Relaxed structures from a DFT study of Ga on As's site next to N on As's site in GaAs (F-43m)

They can include metastable forms and reference structures, such as a clean host or a free molecule. Learned potentials proposed many of the starting structures, and made any amorphous part.

A periodic cell (As126Ga129N, charge -1, net moment 1 μB), relaxed in HSE06:
256
Lattice="-11.367 11.367 11.367 11.367 -11.367 11.367 11.367 11.367 -11.367" pbc="T T T"
Ga 11.361 8.546 -8.52
As 7.107 7.11 -7.108
As 12.786 7.114 -7.106
As 9.945 9.971 -7.105
As 7.186 12.873 -7.103
Ga 5.687 5.688 -5.686
Ga 11.374 5.688 -5.683
Ga 8.535 8.538 -5.695
Ga 5.74 11.427 -5.691
As 12.798 4.265 -4.254
As 4.268 7.112 -4.268
As 9.949 7.11 -4.266
As 7.114 9.961 -4.273
As 4.271 12.794 -4.267
Ga 8.531 11.427 -2.899
Ga 5.724 14.214 -2.883
Ga 5.682 2.85 -2.841
Ga 2.841 5.695 -2.838
Ga 8.527 5.688 -2.846
Ga 14.228 5.684 -2.825
Ga 5.689 8.536 -2.848
Ga 11.37 8.531 -2.843
Ga 2.852 11.362 -2.842
Ga 2.84 17.056 -2.836
As 9.944 9.983 -1.455
As 7.101 1.423 -1.419
As 18.463 1.42 -1.417
As 1.424 1.453 -1.406
As 4.266 4.272 -1.425
As 9.946 4.263 -1.423
As 15.661 4.267 -1.389
As 7.109 7.112 -1.427
As 12.791 7.105 -1.417
As 4.257 9.931 -1.416
As 1.424 12.778 -1.42
As 7.108 12.794 -1.43
As 4.285 15.628 -1.444
As 1.421 18.483 -1.413
Ga 5.671 0.019 0.016
Ga 8.521 2.845 0.002
Ga 14.213 2.843 0.001
Ga 19.893 2.82 0.021
Ga 2.796 2.939 0.041
Ga 5.679 5.696 0.001
Ga 11.366 5.685 -0.001
Ga 2.836 8.487 0.006
Ga 8.528 8.548 -0.023
Ga 0.002 11.347 0.004
Ga 5.683 11.362 -0.011
Ga 2.856 14.205 -0.015
Ga 0.004 17.057 0.006
Ga -0.007 0.088 0.061
As 1.41 -1.391 1.431
As 7.101 -1.414 1.421
As 18.467 -1.415 1.423
As 9.947 1.413 1.412
As 15.633 1.424 1.422
As 4.245 1.454 1.417
As 7.101 4.264 1.423
As 12.787 4.263 1.422
As 4.262 7.088 1.446
As 9.942 7.114 1.409
As 1.419 9.923 1.422
As 7.108 9.951 1.417
As -1.418 12.778 1.422
As 4.261 12.778 1.417
As 1.43 15.627 1.411
As 7.099 15.63 1.421
As -1.42 18.481 1.421
As -1.41 1.522 1.527
Ga 1.317 4.282 1.528
As -1.412 6.993 1.482
Ga 5.659 -2.813 2.844
Ga 11.369 -2.843 2.843
Ga 17.05 -2.836 2.838
Ga 8.527 -0.001 2.844
Ga 14.213 0.003 2.839
Ga 19.892 0.027 2.823
Ga 2.78 0.089 2.847
Ga 11.365 2.839 2.839
Ga 17.068 2.84 2.839
Ga 8.522 5.687 2.838
Ga 0.012 8.468 2.831
Ga 5.683 8.52 2.834
Ga 11.365 8.523 2.838
Ga 2.837 11.347 2.839
Ga 8.524 11.369 2.839
Ga 0.006 14.205 2.835
Ga 5.677 14.203 2.838
Ga 2.835 17.057 2.837
Ga 5.679 2.842 2.856
Ga 2.872 5.585 2.858
Ga 14.212 5.676 2.851
Ga -2.832 11.351 2.85
Ga -0.249 3.225 3.087
Ga -2.63 5.477 3.082
As 1.314 1.524 4.249
As 12.799 -4.253 4.266
As 7.087 -4.248 4.258
As 4.225 -1.374 4.254
As 9.948 -1.422 4.263
As 15.663 -1.384 4.264
As 7.111 1.417 4.268
As 12.788 1.423 4.262
N -1.494 4.298 4.334
As 4.305 4.25 4.323
As 9.946 4.263 4.266
As 15.64 4.263 4.267
As -4.197 7.034 4.273
As 1.36 6.994 4.255
As 7.106 7.104 4.268
As 12.786 7.104 4.264
As -1.414 9.914 4.255
As 4.228 9.902 4.267
As 9.945 9.945 4.26
As -4.259 12.784 4.261
As 1.419 12.779 4.259
As 7.087 12.773 4.261
As -1.415 15.632 4.256
As 4.25 15.627 4.252
Ga -2.644 3.086 5.485
Ga -0.241 5.477 5.47
Ga 11.37 -5.681 5.685
Ga 2.84 -2.826 5.682
Ga 8.522 -2.842 5.683
Ga 14.231 -2.819 5.68
Ga 0.018 0.028 5.682
Ga 5.678 0.002 5.688
Ga 11.369 0.001 5.684
Ga 2.821 2.822 5.68
Ga 8.53 2.834 5.695
Ga 14.212 2.848 5.682
Ga -5.678 5.693 5.696
Ga 5.711 5.673 5.711
Ga 11.365 5.689 5.693
Ga -2.851 8.515 5.692
Ga 2.773 8.458 5.675
Ga 8.525 8.524 5.686
Ga 5.658 11.34 5.68
Ga -5.686 11.367 5.685
Ga -0.009 11.351 5.673
Ga 11.364 11.366 5.681
Ga -2.837 14.21 5.678
Ga 2.836 14.204 5.681
Ga 8.513 14.201 5.678
Ga 5.666 17.053 5.669
As -1.423 1.507 7.022
As -4.206 4.27 7.047
As 1.336 4.259 7.019
As -1.432 7.034 7.038
As 12.785 -7.103 7.107
As 4.261 -4.256 7.104
As 9.94 -4.263 7.102
As 1.418 -1.414 7.107
As 7.101 -1.425 7.11
As 12.791 -1.417 7.101
As 4.258 1.42 7.111
As 9.947 1.406 7.121
As 7.128 4.258 7.132
As 12.787 4.263 7.109
As -7.108 7.11 7.11
As 4.252 7.094 7.097
As 9.95 7.119 7.121
As -4.266 9.947 7.107
As 1.41 9.934 7.098
As 7.098 9.942 7.107
As -7.107 12.79 7.107
As -1.42 12.784 7.099
As 4.254 12.781 7.103
As 9.939 12.784 7.097
As -4.258 15.631 7.099
As 7.076 15.625 7.08
Ga 11.352 -8.526 8.527
Ga 8.497 -5.694 8.498
Ga 5.687 -2.849 8.538
Ga 11.374 -2.848 8.526
Ga 2.845 -0.003 8.53
Ga 0.002 2.84 8.507
Ga 5.681 2.837 8.529
Ga 11.37 2.836 8.531
Ga -2.855 5.693 8.519
Ga 2.784 5.675 8.465
Ga 8.539 5.686 8.542
Ga -5.692 8.536 8.533
Ga -0.009 8.476 8.477
Ga 5.67 8.518 8.521
Ga 11.364 8.554 8.549
Ga -2.844 11.367 8.527
Ga 2.832 11.357 8.52
Ga 8.52 11.369 8.53
Ga 0 14.207 8.522
Ga 5.679 14.204 8.527
Ga 8.528 -0.027 8.55
As 9.884 -7.119 9.903
As 12.764 -4.28 9.947
As 1.419 1.424 9.942
As -1.426 4.263 9.935
As 4.23 4.267 9.914
As -4.269 7.11 9.949
As 1.408 7.092 9.934
As 7.104 7.11 9.947
As -1.42 9.918 9.918
As 4.254 9.941 9.944
As 1.421 12.786 9.944
As 7.111 -4.273 9.956
As 9.942 -1.465 9.981
As 4.264 -1.425 9.953
As 7.104 1.414 9.954
As 9.956 4.26 9.958
As -7.111 9.963 9.952
As 9.954 9.992 9.983
Ga 11.349 -5.784 11.335
Ga 5.666 5.684 11.347
Ga 5.743 -5.693 11.424
Ga 8.534 -2.91 11.435
Ga 2.851 -2.849 11.375
Ga 0.002 0.004 11.362
Ga 5.688 -0.01 11.376
Ga -2.841 2.848 11.363
Ga 2.84 2.843 11.362
Ga 8.527 2.836 11.372
Ga -5.69 5.689 11.368
Ga -0.01 5.676 11.363
Ga -2.845 8.527 11.367
Ga 2.833 8.517 11.357
Ga 8.526 8.541 11.368
Ga -8.536 8.551 11.377
Ga -0.003 11.351 11.351
Ga 5.677 11.363 11.363
As 4.274 -4.275 12.799
As 1.423 -1.423 12.786
As 7.11 -1.434 12.798
As -1.42 1.424 12.786
As 4.264 1.419 12.787
As 1.419 4.263 12.787
As 7.095 4.265 12.777
As -7.113 7.117 12.787
As -1.423 7.104 12.788
As 4.258 7.105 12.784
As 1.421 9.943 12.785
As 7.189 -7.108 12.872
Ga 5.731 -2.891 14.216
Ga 2.857 -0.016 14.21
Ga 0.003 2.839 14.21
Ga 5.686 2.84 14.208
Ga -2.852 5.689 14.21
Ga 2.841 5.684 14.209
Ga 8.523 5.688 14.201
As 4.289 -1.449 15.628
As 1.429 1.413 15.628
As -1.425 4.264 15.629
As 4.264 4.263 15.629
Ga 2.841 -2.84 17.053
Ga 2.839 2.845 17.054
As 1.42 -1.415 18.473
Ga 2.825 0.018 19.903

A periodic cell (As126Ga129N, charge -2), relaxed in HSE06:
256
Lattice="-11.367 11.367 11.367 11.367 -11.367 11.367 11.367 11.367 -11.367" pbc="T T T"
As 7.1 7.114 -7.1
As 9.942 9.944 -7.101
Ga 5.679 5.707 -5.66
Ga 11.363 5.682 -5.677
Ga 8.517 8.534 -5.67
Ga 14.209 8.517 -5.688
Ga 11.351 11.372 -5.669
Ga 8.516 14.202 -5.685
As 7.103 4.268 -4.259
As 9.942 7.11 -4.259
As 15.632 7.066 -4.299
As 4.265 7.141 -4.224
As 7.092 9.957 -4.246
As 4.262 12.787 -4.245
As 9.916 12.787 -4.235
As 4.26 18.445 -4.236
Ga 11.365 2.845 -2.846
Ga 17.025 2.843 -2.838
Ga 8.514 5.7 -2.831
Ga 14.202 5.679 -2.847
Ga 11.364 8.535 -2.844
Ga 5.674 8.585 -2.77
Ga 2.839 11.361 -2.812
Ga 8.478 11.377 -2.79
Ga 5.693 14.217 -2.828
Ga 2.852 17.002 -2.793
As 4.259 4.25 -1.436
As 9.94 4.269 -1.422
As 15.626 4.278 -1.408
As 1.423 7.112 -1.416
As 7.095 7.117 -1.405
As 12.783 7.109 -1.424
As 9.949 9.958 -1.425
As 4.266 15.562 -1.353
As 1.432 18.457 -1.41
As 4.257 10.028 -1.323
As 1.502 12.783 -1.328
As 7.032 12.794 -1.349
Ga 0.008 -0.004 0.006
Ga 5.684 0.006 -0.002
Ga 11.365 0.004 -0.004
Ga 2.831 2.844 -0.007
Ga 8.52 2.848 0.003
Ga 14.198 2.849 -0.002
Ga 19.887 2.84 -0.005
Ga 5.658 5.68 -0.001
Ga 11.341 5.71 0.004
Ga 2.826 8.543 0.031
Ga 8.474 8.603 0
Ga 0.012 11.336 0
Ga 0.062 16.986 0.012
Ga 5.693 17.037 -0.008
Ga 5.478 11.6 0.234
Ga 3.09 13.989 0.22
As 1.427 -1.423 1.429
As 7.096 -1.419 1.428
As -1.422 1.42 1.42
As 4.261 1.427 1.423
As 9.945 1.422 1.422
As 15.628 1.419 1.415
As 1.42 4.266 1.42
As 7.105 4.269 1.42
As 12.774 4.275 1.42
As -1.391 7.136 1.424
As 4.282 7.106 1.408
As 9.908 7.139 1.415
As 12.782 9.947 1.422
As 1.494 10.049 1.43
As 7.031 10.009 1.412
As -1.403 12.788 1.421
N 4.297 12.845 1.365
As 9.932 12.788 1.421
As 1.502 15.537 1.426
As 7.032 15.558 1.415
As -1.388 18.436 1.417
As 4.262 18.454 1.422
Ga 3.201 11.564 2.645
Ga 5.478 13.975 2.609
Ga 17.05 -2.839 2.838
Ga 2.84 0.005 2.849
Ga 8.523 0.004 2.846
Ga 14.207 -0.007 2.837
Ga 19.889 -0.004 2.838
Ga -0.002 2.846 2.838
Ga 11.375 2.836 2.846
Ga 17.051 2.844 2.836
Ga 5.685 2.856 2.85
Ga -2.823 5.701 2.835
Ga 2.843 5.715 2.831
Ga 14.202 5.686 2.844
Ga 11.348 8.53 2.845
Ga 0.075 8.574 2.832
Ga -2.825 11.371 2.838
Ga 8.484 11.367 2.842
Ga 2.839 17.021 2.849
Ga -2.844 17.055 2.846
Ga 0.002 19.884 2.845
Ga 8.534 5.679 2.858
Ga 5.643 8.574 2.893
Ga 0.012 14.209 2.873
As 7.119 7.095 4.239
Ga 4.271 10.028 4.18
As 1.494 12.779 4.16
As 7.031 12.797 4.2
As 4.257 15.532 4.181
As 12.791 -4.257 4.262
As 4.262 -1.421 4.263
As 9.942 -1.424 4.265
As 15.629 -1.421 4.263
As 1.412 1.425 4.272
As 7.114 1.429 4.275
As 12.794 1.413 4.265
As 18.463 1.414 4.261
As -1.435 4.252 4.261
As 4.262 4.28 4.261
As 9.965 4.25 4.268
As 15.629 4.263 4.263
As -4.256 7.11 4.263
As 1.411 7.1 4.273
As 12.781 7.103 4.267
As 9.928 9.948 4.26
As -1.399 9.956 4.253
As -4.258 12.788 4.262
As -1.43 15.641 4.263
As 1.422 18.462 4.261
Ga 2.865 8.649 5.56
Ga 5.643 11.316 5.635
Ga 0.075 11.377 5.635
Ga 8.474 14.209 5.606
Ga 5.674 16.979 5.624
Ga 8.517 -2.855 5.675
Ga 14.209 -2.837 5.692
Ga 5.683 0.004 5.681
Ga 11.369 -0.002 5.692
Ga 17.04 0.004 5.691
Ga 8.545 2.846 5.708
Ga 14.217 2.833 5.691
Ga 2.843 2.858 5.679
Ga -5.68 5.686 5.683
Ga -0.007 5.684 5.66
Ga 5.685 5.719 5.684
Ga 11.371 5.677 5.699
Ga -2.821 8.535 5.674
Ga 8.501 8.522 5.687
Ga 14.205 8.509 5.7
Ga -5.681 11.365 5.68
Ga 11.348 11.364 5.679
Ga -2.837 14.213 5.687
Ga 2.826 14.178 5.666
As 12.783 -7.101 7.1
As 9.942 -4.266 7.099
As 1.424 -1.42 7.099
As 7.1 -1.425 7.095
As 12.789 -1.419 7.114
As 4.263 1.428 7.102
As 9.979 1.425 7.14
As -4.263 4.264 7.104
As 1.418 4.274 7.1
As 7.105 4.271 7.105
As 12.799 4.252 7.119
As -1.416 7.108 7.101
As 4.23 7.148 7.061
As 9.947 7.103 7.106
As -4.256 9.946 7.099
As 1.411 9.937 7.109
As 12.781 9.942 7.106
As 7.119 9.97 7.114
As -1.391 12.785 7.073
As 4.282 12.801 7.104
As 9.908 12.794 7.07
As 1.423 15.625 7.097
As 7.095 15.614 7.092
Ga 8.514 -5.693 8.509
Ga 14.202 -5.678 8.53
Ga 5.679 -2.865 8.502
Ga 11.363 -2.848 8.527
Ga 2.844 0.003 8.522
Ga 8.523 -0.004 8.52
Ga 0.002 2.849 8.519
Ga 5.688 2.849 8.525
Ga -2.837 5.691 8.518
Ga 2.861 5.711 8.498
Ga 8.536 5.678 8.531
Ga -5.68 8.525 8.523
Ga -0.007 8.549 8.525
Ga 5.685 8.525 8.49
Ga 11.371 8.51 8.532
Ga -2.823 11.374 8.508
Ga 2.843 11.378 8.494
Ga 8.534 11.351 8.53
Ga -5.688 14.203 8.518
Ga 11.429 2.83 8.59
As 9.94 -7.103 9.94
As 7.103 -4.266 9.941
As 4.264 -1.431 9.933
As 9.937 -1.421 9.935
As 1.422 1.424 9.944
As 7.105 1.421 9.945
As -1.421 4.266 9.943
As 4.26 4.27 9.939
As -4.263 7.105 9.945
As 1.418 7.109 9.935
As 7.105 7.104 9.938
As -7.105 9.946 9.946
As 4.263 9.948 9.929
As -4.256 12.788 9.936
As 1.42 12.789 9.943
As 7.105 12.789 9.94
As 9.959 4.251 9.958
As -1.435 9.948 9.957
As 9.965 9.941 9.959
Ga 5.679 -5.675 11.373
Ga 11.365 -5.679 11.364
Ga 2.837 -2.838 11.366
Ga 8.53 -2.845 11.363
Ga -0.006 0.013 11.371
Ga 5.686 -0.006 11.363
Ga -2.851 2.85 11.359
Ga 2.847 2.846 11.363
Ga 8.534 2.83 11.379
Ga 0.002 5.689 11.36
Ga 5.688 5.684 11.36
Ga -8.517 8.518 11.376
Ga -2.851 8.527 11.374
Ga 2.843 8.53 11.351
Ga 8.545 8.501 11.363
Ga 5.685 11.359 11.353
As 7.111 -7.094 12.788
As 4.259 -4.255 12.794
As 7.109 -1.42 12.788
As 4.263 1.419 12.79
As 1.422 4.265 12.785
As 7.105 4.264 12.788
As -1.451 7.077 12.788
As 4.263 7.107 12.781
As 1.412 9.937 12.784
As 7.114 9.934 12.78
Ga 5.686 -2.837 14.211
Ga 2.839 -0.004 14.213
Ga -0.006 2.838 14.196
Ga 5.685 2.846 14.215
Ga -2.889 5.632 14.199
Ga 2.844 5.687 14.206
Ga -5.694 8.518 14.205
Ga -0.016 8.511 14.204
As 4.259 -1.43 15.639
As 1.415 1.42 15.629
As -1.418 4.267 15.618
As 4.264 4.276 15.64
As -4.275 7.088 15.619
Ga 2.837 2.843 17.047
Ga -0.003 5.686 17.041
As 4.259 1.415 18.464
Ga 2.835 -0.002 19.89
Ga -0.026 2.838 19.866
As 1.407 1.422 21.301

A periodic cell (As126Ga129N, net moment 2 μB), relaxed in DD-r2SCAN (8.6% exact exchange):
256
Lattice="-11.3152 11.3152 11.3152 11.3152 -11.3152 11.3152 11.3152 11.3152 -11.3152" pbc="T T T"
Ga 11.292 11.316 -11.279
Ga 11.307 8.498 -8.485
Ga 8.502 11.312 -8.492
As 7.104 7.103 -7.07
As 12.728 7.081 -7.068
As 9.978 9.976 -7.068
As 7.085 12.727 -7.07
Ga 5.677 5.678 -5.662
Ga 11.321 5.659 -5.66
Ga 8.539 8.537 -5.661
Ga 5.662 11.322 -5.664
As 7.083 9.91 -4.252
As 7.078 4.249 -4.246
As 12.73 4.242 -4.24
As 4.249 7.078 -4.248
As 9.909 7.08 -4.249
As 4.245 12.732 -4.244
Ga 11.319 8.525 -2.867
Ga 8.539 11.319 -2.88
Ga 11.313 2.828 -2.826
Ga 16.996 2.827 -2.806
Ga 8.491 5.666 -2.832
Ga 14.146 5.656 -2.824
Ga 5.666 8.493 -2.835
Ga 5.661 14.146 -2.828
Ga 2.828 16.992 -2.809
As 7.036 1.412 -1.381
As 12.729 1.414 -1.412
As 18.428 1.422 -1.378
As 9.897 4.245 -1.415
As 15.565 4.242 -1.408
As 4.246 4.252 -1.423
As 7.073 7.075 -1.417
As 12.728 7.095 -1.437
As 4.249 9.906 -1.42
As 9.909 9.907 -1.422
As 1.413 12.73 -1.415
As 7.104 12.728 -1.445
As 4.243 15.562 -1.41
As 1.417 18.419 -1.381
Ga 11.314 -0.003 0.001
Ga 16.983 0.001 0.002
Ga 2.864 2.795 -0.036
Ga 8.481 2.829 0.003
Ga 14.148 2.829 0.002
Ga 0.074 5.616 0.041
Ga 5.661 5.658 0
Ga 11.315 5.672 -0.014
Ga 2.824 8.491 -0.013
Ga 8.491 8.49 -0.008
Ga 5.677 11.32 -0.02
Ga 2.828 14.144 0.001
Ga -0.002 16.977 0.002
Ga 5.604 0.002 0.054
As 7.06 -1.407 1.428
As 18.39 -1.417 1.417
As 9.899 1.414 1.415
As 15.563 1.414 1.415
As 7.065 4.24 1.417
As 12.729 4.252 1.405
As -1.399 7.058 1.405
As 4.246 7.081 1.406
As 9.897 7.073 1.413
As 1.413 9.901 1.414
As 7.078 9.904 1.409
As 12.73 9.898 1.416
As 4.253 12.727 1.404
As 1.412 15.558 1.415
As -1.415 18.39 1.416
As 4.231 18.396 1.425
As 1.408 -1.335 1.502
As -1.327 1.426 1.522
As 4.153 1.409 1.511
Ga 1.364 4.131 1.527
Ga 5.606 -2.783 2.836
Ga 11.314 -2.828 2.827
Ga 16.976 -2.829 2.827
Ga 8.481 0.006 2.836
Ga 14.145 -0.004 2.822
Ga 5.642 2.831 2.826
Ga 11.316 2.835 2.823
Ga 16.983 2.822 2.835
Ga -2.756 5.598 2.831
Ga 8.481 5.655 2.829
Ga 14.148 5.656 2.829
Ga -0.007 8.482 2.824
Ga 5.663 8.493 2.831
Ga 11.313 8.484 2.83
Ga -2.83 11.314 2.829
Ga 2.83 11.317 2.823
Ga 8.488 11.316 2.83
Ga -0.005 14.142 2.825
Ga 5.656 14.144 2.828
Ga -2.828 16.976 2.828
Ga 2.82 16.975 2.837
Ga 2.864 5.693 2.862
Ga 2.607 0.194 3.083
Ga 0.343 2.566 3.092
As 7.041 -4.215 4.241
As 12.728 -4.243 4.243
As 9.899 -1.413 4.243
As 15.56 -1.413 4.241
As 7.057 1.412 4.246
As 12.731 1.42 4.238
As -1.327 4.136 4.231
As 4.153 4.147 4.249
As 9.899 4.243 4.243
As 15.563 4.243 4.244
As -4.203 7.035 4.236
As 7.036 7.038 4.246
As 12.729 7.07 4.244
As -1.417 9.9 4.245
As 4.24 9.9 4.243
As 9.888 9.888 4.246
As -4.245 12.73 4.245
As 1.414 12.729 4.245
As 7.07 12.728 4.243
As -1.414 15.558 4.243
As 4.241 15.557 4.244
As 4.172 -1.351 4.257
N 1.433 1.34 4.318
As 1.393 7.066 4.253
Ga 0.224 0.184 5.474
Ga 2.607 2.575 5.464
Ga 5.656 -5.657 5.659
Ga 11.312 -5.656 5.658
Ga 2.833 -2.826 5.672
Ga 8.482 -2.829 5.657
Ga 14.144 -2.825 5.655
Ga 5.647 -0.01 5.668
Ga 11.316 0.005 5.653
Ga -2.813 2.834 5.661
Ga 8.481 2.822 5.651
Ga 14.145 2.836 5.661
Ga -0.023 5.621 5.657
Ga 5.604 5.603 5.656
Ga -5.647 5.656 5.657
Ga 11.314 5.656 5.66
Ga -2.828 8.478 5.659
Ga 2.823 8.488 5.659
Ga 8.466 8.467 5.659
Ga -5.658 11.311 5.658
Ga -0.007 11.316 5.662
Ga 5.657 11.315 5.662
Ga 11.308 11.311 5.657
Ga -2.827 14.143 5.657
Ga 2.833 14.142 5.665
As 1.42 -1.36 7.018
As -1.337 1.411 6.997
As 4.172 1.401 7.009
As 1.408 4.156 6.993
As 7.074 -7.072 7.074
As 12.728 -7.071 7.072
As 4.245 -4.247 7.077
As 9.898 -4.244 7.073
As 7.071 -1.417 7.075
As 12.729 -1.41 7.068
As 9.899 1.415 7.071
As -4.24 4.241 7.074
As 7.06 4.23 7.065
As 12.732 4.254 7.083
As -7.069 7.073 7.075
As -1.414 7.064 7.072
As 4.229 7.057 7.063
As 9.896 7.068 7.075
As -4.247 9.897 7.077
As 1.41 9.903 7.077
As 7.068 9.896 7.076
As 12.725 9.896 7.07
As -1.427 12.727 7.085
As 4.255 12.731 7.086
As 9.899 12.728 7.073
Ga 5.606 2.822 8.441
Ga 2.819 5.598 8.432
Ga 11.308 -8.481 8.491
Ga 8.492 -5.663 8.494
Ga 14.139 -5.645 8.482
Ga 5.66 -2.834 8.492
Ga 11.314 -2.825 8.483
Ga 2.833 -0.014 8.484
Ga 8.482 0.001 8.487
Ga 14.144 0.003 8.483
Ga -0.008 2.828 8.475
Ga 11.314 2.831 8.486
Ga -2.832 5.658 8.489
Ga 8.476 5.652 8.483
Ga -5.664 8.49 8.497
Ga -0.004 8.478 8.486
Ga 5.651 8.476 8.482
Ga 11.312 8.487 8.495
Ga -2.849 11.314 8.506
Ga 2.832 11.315 8.49
Ga 8.487 11.314 8.495
Ga -5.652 14.142 8.48
As 9.917 -7.063 9.915
As 7.077 -4.247 9.905
As 12.723 -4.24 9.898
As 4.245 -1.419 9.905
As 9.898 -1.415 9.902
As 1.413 1.411 9.893
As 7.041 1.417 9.873
As -1.415 4.242 9.898
As 4.231 4.232 9.892
As 9.896 4.244 9.899
As 1.417 7.038 9.869
As -4.248 7.075 9.906
As 7.067 7.067 9.898
As -7.086 9.91 9.916
As -1.419 9.898 9.905
As 4.247 9.898 9.9
As 9.901 9.901 9.909
Ga 5.673 -5.666 11.324
Ga 2.831 -2.833 11.317
Ga 8.492 -2.836 11.321
Ga 0.006 0.003 11.314
Ga 5.656 -0.001 11.315
Ga 11.312 0 11.314
Ga -2.828 2.83 11.312
Ga 2.82 2.821 11.313
Ga 8.468 2.828 11.299
Ga -5.665 5.666 11.322
Ga -0.002 5.656 11.311
Ga 5.65 5.651 11.307
Ga -2.839 8.49 11.321
Ga 2.828 8.467 11.296
Ga 8.483 8.484 11.315
Ga 8.559 -8.488 11.375
Ga -8.496 8.541 11.375
As 7.09 -7.083 12.74
As 4.25 -4.249 12.731
As 7.074 -1.416 12.73
As -1.414 1.415 12.73
As 4.241 1.414 12.731
As 9.889 1.416 12.721
As -4.247 4.246 12.729
As 1.412 4.243 12.73
As 7.068 4.244 12.727
As -1.419 7.074 12.729
As 4.243 7.068 12.726
As 1.417 9.89 12.719
Ga 5.681 -2.851 14.146
Ga 2.833 -0.007 14.146
Ga -0.005 2.833 14.146
Ga 5.656 2.83 14.144
Ga -2.847 5.674 14.145
Ga 2.828 5.657 14.144
As 4.255 -1.428 15.557
As 1.414 1.412 15.559
As -1.426 4.252 15.557
As 4.253 4.254 15.561
Ga 2.832 -2.832 16.973
Ga -2.83 2.829 16.974
Ga 2.83 2.835 16.972
As 4.24 1.415 18.388
Ga 2.823 -0.001 19.801
As 1.393 1.404 21.222
